Simulation summary

With DFT (r2SCAN), we obtain for tetragonal Pt6 Sb1 Y1 in P4/mmm a dip position in the reflection spectrum of 690 nm and a R_min at the reflectivity dip of 53 %.
Calculations on monoclinic Gd4 Se4 Te3 in C2/m with r2SCAN+rVV10 yield a Te 5p-band center vs. VBM (occupied states) of -1.86 eV, a number of 4p electrons per selenium atom in filled states of 4.6 and a Se 4p-band center vs. VBM (occupied states) of -1.87 eV.
Calculations on orthorhombic Ca1 O3 Si1 in Imma with DFT (r2SCAN) yield a ⟨q_Bader⟩(Ca) of 1.59 e, a ⟨q_Bader⟩(Si) of 3.35 e and a ⟨q_Bader⟩(O) of -1.65 e.
Calculations on hexagonal Al3 Sc5 Ti1 in P63/mcm with DFT (r2SCAN) yield a shear elastic modulus of 51.7 GPa, an E of 127 GPa, a Poisson's ratio σ of 0.22, a density ρ of 3.17 g/cm3, a hydrostatic bulk modulus of 76.3 GPa and a universal anisotropy index (5G_V/GR + KV/KR − 6) of 0.19.